Calculated properties

Ac2SeSBr2 (P-4m2) (+0.5% biaxial strain in the (001) plane) was studied in HSE12, where its theoretical energy band gap equals 4.1 eV.
Within N12-SX, Sb4Se3 (Pnma) (1 GPa) is found to have a theoretical smallest direct gap of 1.588 eV.
Within r2SCAN, TiNiIrSn (I-4m2) (remark: doubtful: differences from other cells or methods may come from unequal k-meshes, smearings or other settings; without LO-TO splitting) is found to have a highest-frequency Γ mode without LO–TO splitting of 256 1/cm.
Sr2MgZn (P4mm) was studied in r2SCAN, where its volume equals 34 Å³/atom.